Simulation summary

[RPBE on r²SCAN geometries] ZrSi2 [Cmcm], vanadium-on-silicon substitution, lowest-energy inequivalent site, rich limits bounded by the elemental phases or spontaneous vacancy formation, competing compounds not considered (remark: not checked against measurements): V impurity formation energy in the Zr-rich limit, referenced to bulk V = 0.29 eV, V impurity formation energy in the Si-rich limit, referenced to bulk V = 1.11 eV